Computed values

When tetragonal In₆Co₄Ca (I-42m, No. 121) is calculated with SevenNet-0 (machine-learned potential), the shear modulus (Hill average) is 15.44 GPa, the Young's modulus (Hill average) is 42.73 GPa, the elastic constant C11 is 88.46 GPa, the elastic constant C12 is 42.06 GPa, the elastic constant C13 is 53.73 GPa and the elastic constant C33 is 73.88 GPa.
We ran DFT-PBEsol on Y3RhIn2Al3 (P-62m) and found that its shear modulus (Hill average) is 55.66 GPa, its Young's modulus (Hill average) is 137.2 GPa, its elastic constant C11 is 141.2 GPa, its elastic constant C12 is 45.84 GPa, its elastic constant C13 is 62.59 GPa and its elastic constant C33 is 149.2 GPa.
When orthorhombic AlSc₆N₇ (Immm, No. 71) is calculated with DFT-PBEsol, the shear modulus (Hill average) is 162.8 GPa, the Young's modulus (Hill average) is 390.5 GPa and the Poisson's ratio (Hill average) is 0.199.
When rhombohedral SnPd₂Sc₂ (R-3m, No. 166) is calculated with MACE-MPA-0 (machine-learned potential), the shear modulus (Hill average) is 21.58 GPa, the Young's modulus (Hill average) is 59.96 GPa, the elastic constant C11 is 149.5 GPa, the elastic constant C12 is 76.44 GPa, the elastic constant C13 is 48.99 GPa and the elastic constant C33 is 165.4 GPa.
When monoclinic Al₄Sc₃YO₁₂ (Pm, No. 6) is calculated with hybrid DFT (HSE06), the shear modulus (Hill average) is 127.6 GPa, the Young's modulus (Hill average) is 321.7 GPa, the energy of mixing from ScAlO3 and YAlO3 in the Pnma structure is 12.57 meV/atom, the Poisson's ratio (Hill average) is 0.261, the longitudinal speed of sound in a polycrystal is 9.275 km/s and the transverse speed of sound in a polycrystal is 5.277 km/s.
We ran PET-OMat-S (machine-learned potential) on orthorhombic W₃GeSi₅ (Fmm2, No. 42) and found that its shear modulus (Hill average) is 151.5 GPa, its Young's modulus (Hill average) is 365.4 GPa and its Poisson's ratio (Hill average) is 0.206.
When MgHg7S2Te6 (Pm) is calculated with PET-OMat-S (machine-learned potential), the shear modulus (Hill average) is 11.49 GPa, the Young's modulus (Hill average) is 30.33 GPa, the highest zone-centre vibration of the computed cell is 313.5 cm⁻¹, the Poisson's ratio (Hill average) is 0.320, the longitudinal speed of sound in a polycrystal is 2.533 km/s and the transverse speed of sound in a polycrystal is 1.302 km/s.
We ran SevenNet-0 (machine-learned potential) on tetragonal MnV₂GeN (I4/mcm, No. 140) (remark: doubtful: it relaxed to a cell whose proportions differ from the given one's by over 8%) and found that its shear modulus (Hill average) is 48.26 GPa, its Young's modulus (Hill average) is 135.7 GPa, its highest zone-centre vibration of the computed cell is 622.1 cm⁻¹, its Poisson's ratio (Hill average) is 0.406, its longitudinal speed of sound in a polycrystal is 6.545 km/s and its transverse speed of sound in a polycrystal is 2.603 km/s.